Computed values

We ran vdW-DF-cx+U on Gd2C (No. 166) and found that its density of states within about 0.2 eV of the Fermi level is 0.579 states/eV per atom, its mean Fermi velocity is 3.080 10⁵ m/s, its spin polarisation near the Fermi level is -6.26 % and its largest spin moment on one atom is 7.058 μB.

When Cd4SSe2Te (P-4m2) is calculated with PBE0-1/3, the calculated band gap is 2.60 eV.

We ran AM05 on YRu3AlSb (No. 187) and found that its net magnetic moment is 0.00 μB per atom.

When COTe (R3m) (+2% uniaxial strain along [11-20]) is calculated with HSE06+D3 (remark: doubtful), the hole mass (harmonic mean over directions) is 1.776 m_e.

When Ag2PtI3Br (No. 38) is calculated with PBEsol, the lowest optical phonon at the zone centre (negative if imaginary) is -65.12 cm⁻¹.

When Ti5Fe4Rh (No. 123) is calculated with PBEsol, the calculated band gap is 0.00 eV.

We ran M08-HX on SnSc6Te10 (No. 166) (+3% (0001) biaxial strain) and found that its calculated band gap is 2.94 eV.

When FeRh2Ge (No. 139) (uud spin arrangement) is calculated with r2SCAN, the density of states within about 0.4 eV of the Fermi level is 0.497 states/eV per atom, the spin polarisation near the Fermi level is -10.98 %, the largest spin moment on one atom is 3.320 μB and the energy relative to the parallel start is 89.76 meV per Fe atom.

We ran mBEEF on NaRhF6 (No. 148) (remark: doubtful: it includes the strain energy of another functional's geometry) and found that its formation energy is -2.01 eV per atom.

We ran rev-vdW-DF2 on In4Ga2Se5S (No. 156) ([1-100] axis strained uniaxially by +2.4%) (remark: doubtful: the gap is so narrow that the bands may be crossed or inverted) and found that its calculated smallest direct gap is 0.053 eV.

When KAgC2 (P42/mmc) is calculated with PBEsol, the formation energy is 0.47 eV per atom.

When Pb7SnSe8 (Fm-3m) (+0.5% biaxial strain in the (001) plane) is calculated with PET-MAD-S 1.6 (machine-learned potential), the volume is 29.6 Å³ per atom.

When CaTl2As2 (P63/mmc) is calculated with LAK, the density of states within about 0.2 eV of the Fermi level is 0.059 states/eV per atom.

We ran r²SCAN+rVV10 on PtNi3S6 (No. 146) and found that its volume is 15.3 Å³ per atom.

We ran SevenNet-l3i5 (machine-learned potential) on TlHgF3 (No. 221) and found that its volume is 19.7 Å³ per atom.

We ran r2SCAN on Sc6Ru4FeCo (No. 123) ([100] axis strained uniaxially by +1%) (remark: doubtful) and found that its energy relative to the unstrained cell is 0.564 meV/atom and its uniaxial stress, positive in tension is 0.955 GPa.

We ran SevenNet-l3i5 (machine-learned potential) on RbLiCuAs (P21/m) (+1% biaxial strain in the (001) plane) and found that its energy relative to the unstrained cell is 0.607 meV/atom and its mean in-plane stress, positive in tension is 0.370 GPa.

We ran G0W0+BSE on K2NaAg3C6 (No. 12) and found that its binding energy of the lowest direct exciton is 0.743 eV and its refractive index at 589 nm with excitons is 1.945.

When InFeTiO5 (No. 2) is calculated with PBE+U, the net magnetic moment is 0.00 μB per atom.

When C3H6N6O5 (P21/c) is calculated with HSE06+D3(BJ) (remark: doubtful), the mean electron effective mass is 7.02 electron masses.

When Sc4CGa2 (No. 139) is calculated with vdW-DF-cx, the volume is 19.1 Å³ per atom.

When C6H14N4O6 (No. 14) (+3% (100) biaxial strain) is calculated with HSE06+D3 (remark: doubtful), the mean electron effective mass is 7.53 electron masses.

When Fr3KBr4 (No. 65) ([010] axis strained uniaxially by -1.5%) is calculated with r2SCAN, the volume is 47.5 Å³ per atom.

We ran rev-vdW-DF2 on SnGe3Se3Te (No. 6) and found that its bulk modulus is 28 GPa.